Calculations on a surface Ru atom (bonded to 9 Ru, and to N of the adsorbate; 0.1 Å above the adsorbate-free surface's top heavy atom) beside the adsorbed product of the step NH3 → NH2* + H* (NH3 dissociates at a bond to H) on pristine Ru(0001) (coverage 0.99 × 10¹⁴ cm⁻²) with r²SCAN ΔSCF on r²SCAN+rVV10 geometries (remark: the product may have lower forms) yield a core-level Ru 3d5/2 binding energy (from the Fermi level, calibrated to one measured line) of 279.87 eV, a core-level Ru 3d5/2 binding-energy shift (relative to the substrate's own line) of -0.13 eV, an initial-state part of the Ru 3d5/2 shift (relative to the substrate's own line) of -0.08 eV and a final-state (screening) part of the Ru 3d5/2 shift (relative to the substrate's own line) of -0.05 eV.

Calculations on a Ru atom (in C10H9Ru; bonded to 8 C, and to 2 Al and 2 Ru of the surface) of reacted RuCp2 (split into C10H9Ru (on Al and Ru) and H (on Ru)) on bare RuAl(110) surface (coverage 1.00 × 10¹⁴ cm⁻²) with PBEsol ΔSCF on r²SCAN+rVV10 geometries (remark: its lab check passed, but had no case like this; its calibration, in a metal, may not carry over; other products may be lower; less sure for a transition metal in a compound) yield a core-level Ru 3d5/2 binding energy (from the Fermi level, calibrated to one measured line) of 280.00 eV.

Calculations on a Ru atom (bonded to 4 O) of intact adsorbed RuO4 on pristine W(110) (coverage 0.88 × 10¹⁴ cm⁻²) with r²SCAN ΔSCF on r²SCAN+rVV10 geometries (remark: its lab check passed, but had no case like this; partly dissociated, with a bond stretched by over 18%; its calibration, in a metal, may not carry over; at best metastable, as a reacted form is lower; less sure for a transition metal in a compound) yield a core-level Ru 3d5/2 binding energy (from the Fermi level, calibrated to one measured line) of 280.96 eV.

With r²SCAN ΔSCF on r²SCAN+rVV10 geometries, we obtain for a Ru atom (bonded to 7 C, and to Mo of the surface) of intact adsorbed tricarbonyl(2,3-dimethylbutadiene)ruthenium on pristine Mo(110) (coverage 0.89 × 10¹⁴ cm⁻²) (remark: its lab check passed, but had no case like this; its calibration, in a metal, may not carry over; at best metastable, as a reacted form is lower; less sure for a transition metal in a compound) a core-level Ru 3d5/2 binding energy (from the Fermi level, calibrated to one measured line) of 280.68 eV.

With PBEsol ΔSCF on r²SCAN+rVV10 geometries, we obtain for a Ru atom (bonded to 4 O, and to Ni of the surface) of intact adsorbed RuO4 on bare NiSi(010), in the setting Pnma, whose b is the shortest axis (coverage 0.89 per nm²) (remark: its lab check passed, but had no case like this; the thin slab distorts; the surface is metastable, as it has a lower form; partly dissociated, with a bond stretched by over 18%; its calibration, in a metal, may not carry over; at best metastable, as a reacted form is lower; about the mean of a spin-split line; less sure for a transition metal in a compound) a core-level Ru 3d5/2 binding energy (from the Fermi level, calibrated to one measured line) of 280.69 eV.

With r²SCAN ΔSCF on r²SCAN+rVV10 geometries, we obtain for a Ru atom (in C7H5O2Ru; bonded to 7 C, and to O of the surface) of the adsorbed product of the step O-H* + RuCpEt(CO)2 → O-Ru(C5H5)(CO)2* + C2H6 on (101)-oriented α-cristobalite SiO$_{2}$ with a single-silanol surface concentration of 4.9 × 10¹⁴ cm⁻² (coverage 0.61 × 10¹⁴ cm⁻²) (remark: its lab check passed, but had no case like this; its calibration, in a metal, may not carry over; the product may have lower forms; less sure for a transition metal in a compound) a core-level Ru 3d5/2 binding energy (from the vacuum level of the adsorbate-free surface, calibrated to one measured line) of 288.46 eV.